- cubic CdIn5O8 [F-43m, cubic]: r²SCAN magnetization M 0.00 μB/atom
- SrNi2Si [Pmmn]: r2SCAN+rVV10 hyperbolic window width ΔE 0.32 eV, chroma in the L*a*b* color space 7, CIE 1976 lightness (L*) 78, a* (CIE 1976 L*a*b*) 1, b* value 7, smallest eigenvalue of the plasma frequency tensor 1.11 eV
- Tm4ZrN5 [C2/m]: r²SCAN (remark: 4f moments left out) magnetization M 0.00 μB/atom
- monoclinic Cs2SnSe3 [C2/m, monoclinic]: Boltzmann equation in r2SCAN+rVV10 r2SCAN BTE coherent share of κ_lat at 300 K 30.76 %, max-to-min anisotropy ratio of the phonon thermal conductivity at 300 K from r²SCAN BTE calculations 2.05, r2SCAN BTE phonon thermal conductivity κ_ph in the direction of poorest heat conduction at 300 K 0.23 W/mK, mean relative phonon linewidth at 300 K (BTE, r2SCAN) 6.52 %, directionally averaged lattice thermal conductivity κ_L at 300 K from the r2SCAN phonon BTE 0.35 W/mK
- (11-20) rhombohedral Mn2Pd4InSb surface [R-3m, rhombohedral]: r²SCAN surface energy per unit area 1.04 J/m²
- orthorhombic Cd2ZnS3 [Imm2, orthorhombic]: HSE calculated band gap 2.37 eV
- orthorhombic CuIrO4 [Cmmm, orthorhombic]: r2SCAN+DMFT at 600 K, paramagnetic, with an assumed rate for phonons (remark: with mostly assumed scattering) DMFT resistivity at 600 K 213 uOhm cm, thermopower at 600 K from DMFT 24.1 μV K⁻¹
- rhombohedral Li12RhZn6 [R-3, rhombohedral]: r2SCAN+rVV10 formation enthalpy -0.13 eV per atom
- (011) orthorhombic Li4Ba3Bi4 surface [Immm, orthorhombic]: r2SCAN+rVV10 work function 3.47 eV
- cubic TaGe [P2_13, cubic]: r2SCAN, from the optical spectrum conduction-electron plasma energy 4.35 eV
- tetragonal CuZn2GaS4 [I-42m, tetragonal]: r2SCAN+rVV10 formation enthalpy -0.84 eV per atom
- perovskite yttrium orthoscandate: the Bethe-Salpeter equation for an X-ray absorption spectrum (on r2SCAN's bands) (remark: at one of O's 2 sites) BSE absorption cross-section at the first O K-edge peak 1.90 Mb
- tetragonal Cu2BeSnS4 [I-4, tetragonal]: HSE calculated direct gap E_g^dir 1.75 eV
- hexagonal InAlS3 [P6_1, hexagonal]: HSE calculated direct gap E_g^dir 3.57 eV, bandgap calculated with spin–orbit coupling (SOC) 3.47 eV
- HfTiAl [P63/mmc], (10-12) surface: GGA-PBEsol work function 4.00 eV
- cubic Pb3SnTe4 [Pm-3m, cubic]: r2SCAN+rVV10 G-modulus 28 GPa, modulus of elasticity 70 GPa